Computed values

Within ωB97X-D3(BJ), the reactant complex of the gas-phase abstraction RhH(CO)4 + CF3 → Rh(CO)4 + CHF3 (doublet) is found to have a rhodium–hydrogen distance for the bond that the reaction cleaves of 1.58 Å, a Mayer bond order of the reaction's scissile Rh–H bond of 0.78, a C–H distance (bond formed in the reaction) of 3.33 Å and a Mayer bond order (MBO) of the C–H bond created during the reaction of 0.00.